DFT results

compound; symmetry; theory; ΔEf [eV per atom]
Sc2Fe3RuC2P2; Cm; PET-OMat-S (machine-learned potential); -0.69
VSiGe; P3212; RPA@r²SCAN; -0.26